Computed values

Task: estimate the r2SCAN with spin-orbit coupling result for BeTe₂Zn in P-4m2.
Answer: split-off energy of the valence edge in r2SCAN 0.893 eV, spin splitting at the valence edge in r2SCAN 0.000 meV, linear coefficient of the valence edge's spin splitting in r2SCAN 0.03 eV Å, share of Rashba's pattern in the valence edge's spins in r2SCAN 0.00 % and spin splitting at the conduction edge in r2SCAN 0.000 meV